DFT results

At the r2SCAN+rVV10 level, a wurtzite Al<sub>0.67</sub>Sc<sub>0.33</sub>N(0001) film sandwiched between two Mo(110) electrodes under short-circuit boundary conditions (8 cation planes thick, ordered alloy with zigzag chains of the rarer cation, bcc Mo strained to fit the film, abrupt single-domain model, with 2/3 N added for each outermost cation at its top interface, polarized away from the top interface, at the interface that the polarization points toward) (remark: not checked against measurements; an electrode reconstructed) shows a 2D density of Al(film)···Mo(electrode) close contacts of 19.3 per nm², a minimum d(Al–Mo) across the interface (film Al, electrode Mo) of 2.75 angstrom, an average Al(film)–Mo(electrode) contact distance of 3.00 angstrom, a 2D density of Sc(film)···Mo(electrode) close contacts of 15.7 per nm², a minimum d(Sc–Mo) across the interface (film Sc, electrode Mo) of 2.79 angstrom and an average Sc(film)–Mo(electrode) contact distance of 3.44 angstrom.

At the r2SCAN+rVV10 level, a wurtzite AlN(0001) film sandwiched between two Mo(110) electrodes under short-circuit boundary conditions (8 cation planes thick, bcc Mo strained to fit the film, abrupt single-domain model, at the interface that the polarization points toward) (remark: not checked against measurements) shows a 2D density of Al(film)···Mo(electrode) close contacts of 21.6 per nm², a minimum d(Al–Mo) across the interface (film Al, electrode Mo) of 2.74 angstrom and an average Al(film)–Mo(electrode) contact distance of 2.94 angstrom.